compound; space group; method; remark; ΔHf [eV atom⁻¹]
CsLiCdO2; #12; MACE-MPA-0 (machine-learned potential); -; -1.40
ScZn3AlO6; R3m; MACE-MPA-0 (machine-learned potential); -; -2.39
ordered Ba0.5Sr1.5MgSb0.5As1.5; #8; HSE06; -; -1.16
CaTiNiAs2; I-4m2; HSE06; doubtful: it includes the strain energy of another functional's geometry; -0.95
ordered AlTe0.25Se0.25S0.5; #160; rVV10; -; -0.73
Rb2InLuS4; #10; PBEsol; -; -1.37
VCu; #51; r²SCAN; -; 0.11
Cs2SeCl4Br2; I4/mmm; PBEsol; -; -1.22
TiAuZnIn; F-43m; LDA; -; -0.19
HfNb2Mo3N6; P312; MACE-MPA-0 (machine-learned potential); -; -0.72
Ti3Ge; Pm-3n; AM05; doubtful: it includes the strain energy of another functional's geometry; -0.48
ordered KNa0.5Li0.5ZnSe2; #21; vdW-DF2; -; -1.09